Computed values

TaAsO5 (P4/nmm), neutral Ta vacancy, 28-atom cell by PBE => average nearest-neighbor outward relaxation at the defect site -0.015 Å, maximum host-atom displacement 0.094 Å
AlGa<sub>2</sub>InO<sub>6</sub> (#146), neutral In-site vacancy (V<sub>In</sub>), 40-atom simulation cell by PBE => average nearest-neighbor outward relaxation at the defect site 0.113 Å, maximum host-atom displacement 0.376 Å
GaLaTe<sub>3</sub> (#156), neutral antisite Te on the Ga sublattice (Te<sub>Ga</sub>), 35-atom simulation cell by PBE+D3(BJ) => average nearest-neighbor outward relaxation at the defect site 0.339 Å, maximum host-atom displacement 0.399 Å
GeSi2N4 (Pm), neutral Si vacancy (site 3 of 4), 28-atom cell by PBEsol => average nearest-neighbor outward relaxation at the defect site 0.117 Å, maximum host-atom displacement 0.166 Å
A15 Mo<sub>3</sub>Si, neutral antisite Si on the Mo sublattice (Si<sub>Mo</sub>), 32-atom simulation cell by PBEsol => average nearest-neighbor outward relaxation at the defect site -0.009 Å, maximum host-atom displacement 0.067 Å
Al<sub>2</sub>Ga<sub>3</sub>InN<sub>6</sub> (#156), neutral Ga-site vacancy (V<sub>Ga</sub>) (site 3 of 3), 36-atom simulation cell by PBEsol => average nearest-neighbor outward relaxation at the defect site 0.229 Å, maximum host-atom displacement 0.233 Å
In<sub>2</sub>ZnSe<sub>4</sub> (#82), neutral In-site vacancy (V<sub>In</sub>) (site 2 of 2), 35-atom simulation cell, -1% equibiaxial strain parallel to (001) by PBE => average nearest-neighbor outward relaxation at the defect site -0.645 Å, maximum host-atom displacement 0.877 Å
Zn<sub>5</sub>Se<sub>2</sub>Te<sub>3</sub> (#8), neutral antisite Te on the Se sublattice (Te<sub>Se</sub>) (site 1 of 2), 30-atom simulation cell by PBEsol => average nearest-neighbor outward relaxation at the defect site 0.127 Å, maximum host-atom displacement 0.132 Å
Zn<sub>3</sub>Hg<sub>2</sub>S<sub>5</sub> (#1), neutral antisite Hg on the S sublattice (Hg<sub>S</sub>) (site 2 of 5), 30-atom simulation cell by PBEsol => average nearest-neighbor outward relaxation at the defect site 0.263 Å, maximum host-atom displacement 0.284 Å
TiWS<sub>2</sub>Te<sub>2</sub> (#187), neutral antisite S on the W sublattice (S<sub>W</sub>), 24-atom simulation cell by PBE+D3(BJ) => average nearest-neighbor outward relaxation at the defect site 0.153 Å, maximum host-atom displacement 0.287 Å
GaIn<sub>3</sub>Te<sub>2</sub>Se<sub>2</sub> (#156), neutral antisite Se on the Te sublattice (Se<sub>Te</sub>) (next to 3 In), 32-atom simulation cell by PBE+D3(BJ) => average nearest-neighbor outward relaxation at the defect site -0.053 Å, maximum host-atom displacement 0.053 Å
CuAu-ordered AlGaAs<sub>2</sub>, neutral antisite Al on the Ga sublattice (Al<sub>Ga</sub>), 32-atom simulation cell by PBE => average nearest-neighbor outward relaxation at the defect site -0.013 Å, maximum host-atom displacement 0.013 Å
Ca<sub>4</sub>PBiO (#107), neutral O-site vacancy (V<sub>O</sub>), 35-atom simulation cell by PBE => average nearest-neighbor outward relaxation at the defect site 0.061 Å, maximum host-atom displacement 0.087 Å
MnMg<sub>3</sub>Te<sub>4</sub> (#115), neutral Mn-site vacancy (V<sub>Mn</sub>), 32-atom simulation cell by PBE => average nearest-neighbor outward relaxation at the defect site 0.002 Å, maximum host-atom displacement 0.100 Å
Ga<sub>6</sub>N<sub>5</sub>As (#156), neutral Ga-site vacancy (V<sub>Ga</sub>) (site 6 of 6), 36-atom simulation cell by PBEsol (remark: doubtful: the result may have an error that comes from the set-up or the analysis) => average nearest-neighbor outward relaxation at the defect site 0.047 Å
ScGaN<sub>2</sub> (#115), neutral N-site vacancy (V<sub>N</sub>), 32-atom simulation cell by PBE => average nearest-neighbor outward relaxation at the defect site -0.055 Å, maximum host-atom displacement 0.134 Å